Simulation summary

At the DFT-HSE06 level, trigonal TiSi3O8 (P3m1) shows a calculated direct gap Eg,dir of 6.167 eV.